1. the reactant complex of the gas-phase protolysis Ta(N(CH3)2)5 + N2H4 → Ta(N(CH3)2)4(NH2NH) + HN(CH3)2, singlet: ωB97X-D3(BJ) Ta–N distance (bond broken in the reaction) 2.07 Å, MBO(Ta–N) for the bond broken during the reaction 1.01, H–N distance (bond broken in the reaction) 1.01 Å, MBO(H–N) for the bond broken during the reaction 0.97, Ta-N bond distance (bond that forms during the reaction) 2.45 Å, Ta–N Mayer BO (bond made in the reaction) 0.40